First-principles data

According to r2SCAN-D4/SMD//B3LYP-D4, breaking of the Ta–O bond in the Ta2O5 model compound TaO(OH)2-OTaO(OH)2 by the HO2⁻ ion (its O–O bond remaining unbroken) under aqueous conditions (microsolvated by 3 extra waters, 1 mol/L etchant, metal binds the entering ligand first) (remark: this method missed its lab check; no saddle was found, so a constrained structure stands in for it; includes the metal's uptake of water; the metal may hold too few waters; forms with a further bridge, which can be much lower, were left out) has a Gibbs energy of the fifth transition state relative to the separated reactants (Ta-O breaks, 25 °C) of -109.7 kJ/mol.